compound  space group  case  method  remark  highest stable charge [e]  lowest stable charge [e]
argutite (germanium dioxide)  -  hydrogen in an interstitial position  r2SCAN with HSE06 band edges  -  1  0.00
wurtzite CdS  P63mc  H on S's site  DD-RSH-CAM  this method missed its lab check  1  -1